First-principles data

* Dy2S3 (Pnma): DFT-HSE06 (remark: 4f levels left out) calculated minimum direct band gap 1.51 eV, bandgap calculated with spin–orbit coupling (SOC) 1.45 eV; vs experimental value: band gap 1.77 eV (orthorhombic)
* tetragonal BeZnTe₂ (P4̄m2): DFT-HSE06 calculated minimum direct band gap 2.79 eV, bandgap calculated with spin–orbit coupling (SOC) 2.25 eV
* tetragonal SnBeAg₂Te₄ (I4̄): r2SCAN+rVV10 calculated minimum direct band gap 0.76 eV
* rhombohedral Y₂CS (R3̄m): DFT-HSE06 calculated minimum direct band gap 0.74 eV, bandgap calculated with spin–orbit coupling (SOC) 0.42 eV
* Ba4VN4 (P-1): DFT-HSE06 calculated minimum direct band gap 0.46 eV, bandgap calculated with spin–orbit coupling (SOC) 0.37 eV
* BiInS (C2/m): DFT-HSE06 calculated minimum direct band gap 0.78 eV
* tetragonal Tl₃GeF₇ (P4/mbm): DFT-HSE06 calculated minimum direct band gap 4.67 eV, bandgap calculated with spin–orbit coupling (SOC) 4.44 eV
* monoclinic ordered AgIn₀.₅Ga₀.₅TeSe (C2): DFT-HSE06 calculated minimum direct band gap 1.14 eV, bandgap calculated with spin–orbit coupling (SOC) 0.95 eV